Calculated properties

| Formula | Symmetry | Case | Method | Calculated band gap Eg [eV] | measured |
|---|---|---|---|---|---|
| MgPtSn | P-62m | - | PBEsol | 0.00 | - |
| YGeS | P4/nmm | (101) slab, d_slab = 6.9 Å | LDA | 0.74 | - |
| HfTaSe | P4/nmm | atomically thin sheet, 2 layers thick | HSE06+D3(BJ) | 0.00 | - |
| Hf3ZrMo4Si4 | Pm | - | PBEsol | 0.00 | - |
| MoCu | P4/mmm | (110) slab, d_slab = 5.4 Å | HISS | 0.00 | - |
| Y2Ni2Sn | P2/m | - | PBEsol+DMFT | 0.00 | - |
| MnPdNiGa | I-4m2 | (100) slab, d_slab = 7.6 Å | PBEsol | 0.00 | - |
| CdS | P4_2/mnm | - | mBJ | 2.81 | CdS (wurtzite, P63mc): band gap = 2.53 eV (300 K) |